Calculated properties

silicon-I, Fe interstitial defect (Fe_i), charge +1, spin 3/2, about C3v symmetry, nucleus: Si with 4 Si at 2.35 to 2.36 Å, 4.56 Å from the atom with the most spin, mean of 3 alike by r²SCAN on HSE06 geometries → net unpaired spin inside the atomic Voronoi polyhedron 0.007 electrons
am-InGaZnO4, Zn atom (bonded to 4 O; 3.26 Å from the defect) at an O vacancy holding two H (charge +2; as one H on metal and a hydroxyl; the missing O was bonded to 1 In and 2 Ga; nearest metals Ga at 1.9 Å, Ga at 2.1 Å, In at 2.3 Å, Zn at 2.9 Å and Zn at 3.1 Å) by HSE06 on r²SCAN geometries (remark: such values missed their lab check; a learned potential made the glass; includes a lasting rearrangement of the glass) → ⁶⁷Zn C_Q 23.7 MHz
Si0.5Ge0.5(100)-(2×1) with one F per dimer atom, etch step (*Si)GeF3 + HF(g) → *SiH + GeF4(g) (HF breaking the last Ge-Si back bond; once the site has reacted with 2 F2), starting geometry around one Ge atom: Ge-F bonds of 1.70, 1.74 and 1.75 Å, Ge-Si bond of 2.38 Å, in a cell of 1.22 nm² by ωB97M-V//r²SCAN+rVV10 with a CCSD(T) cluster correction (remark: not checked against measurements; one random arrangement of the alloy) → binding energy of the reactant on the surface before reaction (negative if bound) -0.30 eV, ΔE_rxn (separated reactants → separated products) -0.03 eV, reaction energy from the separated reactants to the adsorbed products, before desorption -0.52 eV, desorption energy (E_des) of the gas-phase product 0.49 eV
Sm-doped tetragonal (P42/nmc) ZrO2 with Sm on 12.5% of cation sites and compensating vacancies on 3.12% of O sites, stress-free, Zr28Sm4O62 SQS supercell, one configuration by PBEsol (remark: not checked against measurements; the tetragonal cell is distorted, and is tetragonal only on average; the cell is held, and may deform if free) → mean optical dielectric constant 5.42
anatase TiO2 with 1 Ba for Ti and 1 O vacancy in 8 formula units, lowest arrangement found, stress-free, space group Cm by r²SCAN+rVV10 (remark: not checked against measurements; the anatase cell is probably only metastable; the anatase cell is partly reconstructed) → smallest unit-cell parameter 3.653 Å, intermediate unit-cell length 3.883 Å, longest cell parameter 10.610 Å, volume per f.u. 37.28 Å3, largest deviation of an atom from its ideal position 1.22 Å
aqueous half-reaction [AsO(OH)3] + 2 H⁺ + 2 e⁻ ⇌ [As(OH)3] + H2O by ωB97M-V/SMD//B3LYP-D4 with no outer waters (remark: this method missed its lab check; the method's mean absolute error on like measurements is 0.49 V) → standard reduction potential E° versus the standard hydrogen electrode 0.65 V
the gas-phase reaction Ba(OiPr)2 → Ba(OiPr) + OiPr by a collision-limit estimate on ωB97M-V//PBE0-D3(BJ) (remark: not checked against measurements) → log10 k∞ (s⁻¹), upper bound, 200 °C -25.6, log10 k∞ (s⁻¹), upper bound, 300 °C -17.9, log10 k∞ (s⁻¹), upper bound, 400 °C -12.4
the gas-phase dissociation RuO2⁺ → RuO + O⁺ by ωB97M-V//ωB97X-D3(BJ) (remark: not checked against measurements) → ΔE of dissociation at 0 K 8.94 eV
two-atom system of uncharged Sc and La in free space, lowest electronic state found, classical scattering, repulsive part of the potential, vs. center-of-mass energy by scalar-relativistic ωB97M-V (remark: not checked against measurements) → momentum transfer cross-section σmt at a collision energy of 100 eV 4.69 Å², momentum transfer cross-section σmt at a collision energy of 300 eV 2.86 Å², momentum transfer cross-section σmt at a collision energy of 1000 eV 1.46 Å², momentum transfer cross-section σmt at a collision energy of 3000 eV 0.753 Å²
clean (001)-oriented slab of monoclinic HfO2, etch step *HfCl + HCl(g) → *HfCl-Cl + H (on 1 O) (HCl splitting its H-Cl bond; once the site has reacted with 1 HCl), periodic surface cell, 1.06 nm² in area by r²SCAN+rVV10 (remark: the surface is metastable, as it has a lower form) → zero-point vibrational energy correction to the barrier from the adsorbed state -0.04 eV, zero-point energy correction to the transition-state energy, relative to the separated reactants 0.01 eV, zero-point correction to the adsorption energy before reaction 0.05 eV, ΔE_ZPE for the reaction, from isolated reactants to product 0.15 eV
a free-standing (100) film of 6 cation layers cut from polar orthorhombic (Pca21) HfO2, polar axis c, 1×2 cell, bare, doped with 2 Al for Hf and 1 O vacancy per 51 Å² cell, dopants in the middle layers by r²SCAN+rVV10 (remark: not checked against measurements; the doped film is only metastable) → ECN_av(Al) 4.9, ⟨d_bond⟩ of Al 1.869 Å, average q_Bader(Al) 2.50 e, d_min(Al–Al) 3.08 Å, distance from the O vacancy to the nearest Al atom 2.82 Å, bond-vector change averaged over bonds far from the dopants 0.13 Å
zinc-blende aluminum phosphide, Ti substituting for Al (Ti_Al) by HSE06 (remark: this method missed its lab check on levels) → zero-phonon line energy E_ZPL for capture of an electron by the defect with charge +1 1.30 eV, Franck-Condon shift dFC for capture of an electron by a center of charge +1 0.21 eV, ⟨ħω⟩ (e⁻ capture, initial q = +1) 49 meV, lower limit on the Huang–Rhys factor for electron capture by a center of charge +1 4.3, classical CC-diagram barrier to nonradiative electron trapping by a defect of charge +1 1.43 eV, photoluminescence peak energy for radiative recombination of a conduction-band electron with the defect in charge state +1 1.09 eV
hydroxylated α-cristobalite SiO2(101) with 4.9 single silanols per nm², reaction O-SiH(NMe2)2* + H → O-SiH(NMe2)(NMeCH2)* + H2 (hydrogen abstraction by a radical; following O-H* + SiH(NMe2)3 → O-SiH(NMe2)2* + HNMe2; the grafted Si is bonded to one O of the surface), slab model with a 1.63 nm² lateral cell by transition-state theory on ωB97M-V//r²SCAN+rVV10 (remark: not checked against measurements) → base-10 logarithm of the per-site rate (s⁻¹, per free site) of barrier crossing from the gas at 1 Torr and 100 °C 2.1, base-10 logarithm of the per-site rate (s⁻¹, per free site) of barrier crossing from the gas at 1 Torr and 200 °C 2.8, base-10 logarithm of the per-site rate (s⁻¹, per free site) of barrier crossing from the gas at 1 Torr and 300 °C 3.2, base-10 logarithm of the per-site rate (s⁻¹, per free site) of barrier crossing from the gas at 1 Torr and 400 °C 3.6
clean (001)-oriented C54 TiSi2 surface, surface Si atom (bonded to 2 Si and 4 Ti, and to S of the adsorbate; 0.2 Å above the adsorbate-free surface's top heavy atom) beside reacted SF6 (split into F3S (on Si) and 3 × F (on Ti)), θ = 0.64 nm⁻² by RPBE ΔSCF on r²SCAN+rVV10 geometries (remark: its lab check passed, but had no case like this; the thin slab distorts; the surface is metastable, as it has a lower form; other products may be lower) → binding energy Eb of the silicon 2p3/2 level with respect to the Fermi energy after calibration to one experimental line 99.28 eV, Si 2p3/2 chemical shift referenced to the substrate's own Si 2p3/2 line 0.20 eV
gaseous RuH(CO)4, name: tetracarbonylhydridoruthenium by ωB97M-V//ωB97X-D3(BJ) → proportion of Ru 4d character in the extra electron's orbital in the optimised anion structure 45 %, proportion of C 2p character in the extra electron's orbital in the optimised anion structure 24 %, proportion of O 2p character in the extra electron's orbital in the optimised anion structure 17 %, proportion of C 2s character in the extra electron's orbital in the optimised anion structure 10 %, contribution from outside the free atoms' occupied shells to the extra electron's orbital in the optimised anion 5 %, √⟨r²⟩ of the excess-electron orbital at the anion's equilibrium structure 1.8 Å
the gas-phase dissociative ionization e⁻ + ZnMe(StBu) → ZnMe + StBu⁺ (rearranged) + 2 e⁻ by ωB97M-V//ωB97X-D3(BJ) (remark: not checked against measurements) → thermochemical reaction threshold ΔE(0 K) 9.80 eV
rutile tin dioxide, vacancy on the O sublattice (V_O), ground-state configuration in each charge state by r2SCAN (remark: not checked against measurements) → (2+/+) level relative to the valence band maximum 1.42 eV, dε(+2/+1)/dP, referenced to the VBM 4 meV/GPa, pressure coefficient of EC − ε(+2/+1) 50 meV/GPa
amorphous Ga-Zn oxide (Ga:Zn = 5:1), interstitial H (charge 0; as H on metal; nearest metals Ga at 2.0 Å, Ga at 2.4 Å, Ga at 2.9 Å, Ga at 3.0 Å and Ga at 3.0 Å) by r2SCAN (remark: not checked against measurements; a learned potential made the glass; this form is never the stable one in HSE06) → second-moment width √M2 of the full In, Ga and H ESR hyperfine envelope 20.7 mT, standard deviation of the full EPR spectrum due to In, Ga and H hyperfine splittings excluding the largest-contributing nucleus 3.4 mT, PR_spin (fraction of cell, ≈170 atoms) 0.023
amorphous In-Zn oxide (In:Zn = 1:3), O atom (bonded to 1 In and 3 Zn; 3.19 Å from the defect) at an O vacancy holding one H (charge +1; as H on metal; the missing O was bonded to 2 In and 2 Zn; nearest metals In at 2.1 Å, Zn at 2.2 Å, In at 2.5 Å, Zn at 2.7 Å and Zn at 2.7 Å) by r2SCAN (remark: not checked against measurements; a learned potential made the glass; without the cell's charged background, about 0.2 eV higher per unit of positive charge; with the core hole its sign may differ) → O 1s binding energy shift in the initial-state approximation, relative to the O mean in the pristine film 0.49 eV, ΔEB(O 1s, initial state) with respect to the same site in the defect-free cell 0.14 eV
(010)-oriented monoclinic HfO2 between two (001)-oriented TiN electrodes with O added at an areal density of 7.5 nm⁻², Al on Hf's site (3.4 Å into the monoclinic HfO2(010) from the electrode's outer plane; nearest its centre are Al at 0.0 Å, O at 1.8 Å and O at 1.8 Å) in a stack by PBEsol on r²SCAN geometries (remark: atoms' shifts narrowly missed their lab check; one small model of the interface) → defect-induced O 1s XPS binding energy shift in the initial-state approximation, averaged over 2 atoms located 1.8 Å from the center of the defect -0.22 eV, initial-state contribution to the defect-induced O 1s binding-energy shift ΔEB of an individual atom 1.9 Å from the defect center (algebraically 3rd highest of 3 distinct shifts at that distance) -0.11 eV, defect-induced O 1s XPS binding energy shift in the initial-state approximation for an atom located 1.9 Å from the center of the defect, ranked 2nd of the 3 types there in descending order of value 0.00 eV, defect-induced O 1s core-level binding energy shift (initial-state approximation, single atom at 1.9 Å from the defect centre, highest-valued of 3 groups there) 0.37 eV, defect-induced initial-state O 1s binding-energy shift for one atom 3.0 Å from the defect center (lower-valued of 2 site types at that distance) -0.04 eV, defect-induced ΔEB(O 1s) (initial state, one atom 3.0 Å from the defect center, higher of 2 distinct values there) 0.23 eV
MoO(NH3)Cl4_ads → MoOCl4_ads + NH3_ads on Mo2N(001) (β phase, Mo/N surface termination) by harmonic transition-state theory on optB88-vdW//rev-vdW-DF2 (remark: the same calculation in rev-vdW-DF2 missed its lab check on barriers; only an estimate, as no saddle converged; further bonds break past the saddle) → log10(kf/s⁻¹) at 200 °C 10.3, log10(kf/s⁻¹) at 300 °C 11.1, log10(kf/s⁻¹) at 400 °C 11.7
the reaction NH3* + F* → NH2* + HF* on Si-terminated NbSi2(10-12) by RPBE//rev-vdW-DF2 → activation energy relative to the separately adsorbed reactants 1.16 eV
atomic H adsorbed on Rh(111) precovered with 3.0 PF3 per nm², 1.01 nm² cell by rev-vdW-DF2 → nearest surface Rh distance from adsorbate H 1.84 Å
an isolated pair of neutral B and Cd atoms, lowest electronic state found, spin-unrestricted by scalar-relativistic r²SCAN → ⟨S²⟩(R = 0.4 Å) 0.76, ⟨S²⟩(R = 0.45 Å) 0.76, ⟨S²⟩(R = 0.5 Å) 3.75, ⟨S²⟩(R = 0.6 Å) 0.76, ⟨S²⟩(R = 0.7 Å) 0.76, ⟨S²⟩(R = 0.8 Å) 0.76